Calculated properties

## Sc3AlInN5 (Cmcm)
r2SCAN results
volume: 11 Å³/atom

## ordered Hf0.2Zr0.8O2 (I4/m), (101)-oriented surface, 8.5 Å thick
PBE0@PBE results
electron affinity: 1.4 eV

## A-type Y2O3, (0001)-oriented surface, 11.6 Å thick
PBEsol results
electron affinity: 2.2 eV
experiment: Y2O3 (Ia-3): electron affinity = 1.84 eV

## CaMgGe2Si2 (R3m), Sn(Ge) defect (site 2 of 2), sublattice concentration 1/8
r2SCAN results
density of states within about 0.4 eV of the Fermi level: 0.177 states/eV per atom

## orthorhombic WTe2
PBEsol results
remark: doubtful: it includes the strain energy of another functional's geometry
energy of formation: 0.0 eV/atom
experiment: formation enthalpy = -38 kJ/mol (single crystal, 298.15 K, fluorine combustion calorimetry)

## GeSiN2O (P21), B(Si) defect, with 25% boron
PBE results
net spin moment of the cell: 1 μB
largest spin moment on one atom: 0.226 μB

## Fe5Co2Ni3 (P4/mmm)
AM05 results
energy of formation: 0.0 eV/atom

## SnPb3S4 (Pm-3m)
PBE results
highest zone-centre vibration of the computed cell: 119.6 cm⁻¹

## L12 Ag3Au (Pm-3m)
PBE results
density of states within about 0.4 eV of the Fermi level: 0.281 states/eV per atom
shear modulus (Hill average): 28.17 GPa
Young's modulus (Hill average): 77.43 GPa
energy of mixing from Au and Ag in the Fm-3m structure: -45.25 meV/atom

## GaAlP2 (R3m), (11-20) surface, 7.7 Å film
HSE06@PBE results
ionization energy: 6.0 eV

## NaBS2 (P21/c), (010) surface, 8.2 Å film
HSE06 results
electron affinity: 2.6 eV

## Fe2P-type Pt2Ge (P-62m), (10-10)-oriented surface, 17.8 Å thick
PBE results
surface energy: 1.3 J/m2